DFT results

Task: estimate the r²SCAN+D3(BJ) result for C4H4N8O2 (P21/c) (+2.4% uniaxial strain along [001], other dimensions held) (remark: doubtful).
Answer: mean electron mass 5.47 m_e

Q: What does DFT-PBEsol give for Pb$_{2}$ZnS$_{2}$Se (C2) (remark: doubtful: the gap is so narrow that the bands may be inverted)?
A: The mean electron mass is 0.28 m_e.

Task: estimate the mTASK result for CrCdInBr$_{6}$ (P312).
Answer: mean electron mass 1.38 m_e

Q: What does DFT-PBEsol give for YAlGeO5 (Pbam) (+1.5% biaxial strain in the (010) plane)?
A: The mean electron mass is 0.43 m_e.

Q: What does DFT-r2SCAN give for PbGe$_{3}$Se$_{2}$Te$_{2}$ (Fmm2) (lattice parameters set to Sn$_{3}$PbSe$_{2}$Te$_{2}$ values)?
A: The mean electron mass is 0.40 m_e.

Q: What does DFT-HSE06 give for ScNbO$_{4}$ (scandium orthoniobate) (Cmmm) (uniaxial strain ∥ [100]: -0.8%)?
A: The mean electron mass is 0.87 m_e.

Q: What does DFT-PBEsol give for Bi2LaInO6 (R3)?
A: The mean electron mass is 1.11 m_e.

Task: estimate the DFT-HSE06 result for CaHg3STe3 (Amm2).
Answer: mean electron mass 0.05 m_e